Simulation summary

Compound & Space group & Case & Functional & Remark & Result \\
\hline
BaPbTi2O6 & Pmm2 & - & LAK & - & formation energy per atom -3.05 eV atom⁻¹ \\
HgZnSSe & P3m1 & - & PBEsol & - & unit-cell parameter a 4.045 Å; lattice parameter c 13.48 Å; crystallographic density D$_x$ 6.556 g cm⁻³; average nearest-neighbor distance 2.446 Å; shortest interatomic contact 2.314 Å \\
cubic palladium diselenide & - & - & PBE & - & formation energy per atom -0.25 eV atom⁻¹ \\
Mo$_4$Se$_7$Te & P3m1 & point defect V$_{\mathrm{Se}}^{×}$ (site 5 of 7), 36-atom cell & LDA & - & M$_{tot}$ per cell 0.000 μ_B; max. atomic spin moment m$_s$ 0.000 μ_B \\
sodium metabismuthate & R$\bar{3}$c & - & r²SCAN & doubtful & hole effective mass (harmonic mean over directions) 6.491 m0 \\
Ga$_3$PAsSb(100) & Imm2 & 8.2 Å film & PBE & - & ionization potential (IP) 4.65 eV \\
ScVTe10 & Amm2 & - & PBE+D3(BJ) & - & density of states N(E) averaged over approximately E$_F$ ± 0.4 eV 0.352 states/eV per atom; spin polarisation near the Fermi level 25.23 %; max. atomic spin moment m$_s$ 1.059 μ_B \\
Hf$_2$ZrS$_3$Se$_3$ & Cm & isolated sheet, 3 layers & r²SCAN & doubtful & ionization potential (IP) 5.98 eV \\